First-principles data

According to r2SCAN meta-GGA, an In atom (bonded to 6 O; 3.02 Å from the defect) at interstitial H (charge -1; as a hydroxyl; nearest metals Zn at 2.3 Å, In at 2.6 Å, Zn at 2.9 Å, In at 2.9 Å and Ga at 2.9 Å) in low-density non-crystalline InGaZnO4 (mass density 5.53 g/cm³) (remark: not checked against measurements; a learned potential made the glass; metals trap two of the electrons, and in HSE06 such forms are almost never as stable as charge +1; without the cell's charged background, about 0.2 eV higher per unit of positive charge; with the core hole its sign may differ) has an initial-state chemical shift of the In 1s binding energy from its mean in the defect-free film of -0.56 eV and a defect-induced initial-state shift in the In 1s binding energy of the same atom of -0.20 eV.